Simulation summary

With HSE06 + spin-orbit coupling, we obtain for the interface of Mg0.375Zn0.625O with ZnO on a (0001) ZnO substrate an electron barrier from the first layer into the second of -0.535 eV, a calculated first layer's gap of 3.341 eV and a calculated second layer's gap of 2.472 eV.
With HSE06 + spin-orbit coupling, we obtain for ZnTe/Hg0.6875Zn0.3125S0.25Te0.75 on ZnTe(001) an electron barrier from the first layer into the second of -1.562 eV, a hole barrier from the first layer into the second of -0.215 eV, a calculated first layer's gap of 1.989 eV and a calculated second layer's gap of 0.212 eV.
With HSE06 + spin-orbit coupling, we obtain for the interface of In0.5Al0.0625Ga0.4375As with In0.4375Al0.5625As0.9375Sb0.0625 on a (001) InP substrate an electron barrier from the first layer into the second of 0.498 eV, a hole barrier from the first layer into the second of 0.133 eV, a calculated first layer's gap of 0.742 eV and a calculated second layer's gap of 1.373 eV.
Calculations on Ge/In0.0625Ga0.9375As0.6875P0.3125 on GaAs(110) with HSE06 + spin-orbit coupling (remark: this method failed a lab check: barrier for electrons) yield an electron barrier from the first layer into the second of 0.064 eV.
With HSE06 + spin-orbit coupling, we obtain for the interface of GaAs0.5P0.5 with Hg0.125Zn0.875S0.6875Se0.3125 on a (110) AlP0.875Sb0.125 substrate (remark: this method failed a lab check: barrier for electrons) an electron barrier from the first layer into the second of -0.540 eV.
Calculations on the interface of Zn0.375Cd0.625S0.4375Te0.5625 with ZnTe on a (001) ZnTe substrate with HSE06 + spin-orbit coupling yield an electron barrier from the first layer into the second of 0.870 eV, a hole barrier from the first layer into the second of -0.333 eV, a calculated first layer's gap of 1.453 eV and a calculated second layer's gap of 1.989 eV.
Calculations on the interface of Zn0.375Cd0.625Se with Hg0.25Zn0.75S0.0625Se0.9375 on a (001) InP substrate with HSE06 + spin-orbit coupling yield an electron barrier from the first layer into the second of -0.053 eV, a hole barrier from the first layer into the second of -0.184 eV, a calculated first layer's gap of 1.618 eV and a calculated second layer's gap of 1.381 eV.
Calculations on the interface of GaSb with Zn0.875Mg0.125Te on a (110) InAs substrate with HSE06 + spin-orbit coupling (remark: this method failed a lab check: barrier for electrons) yield an electron barrier from the first layer into the second of 0.538 eV.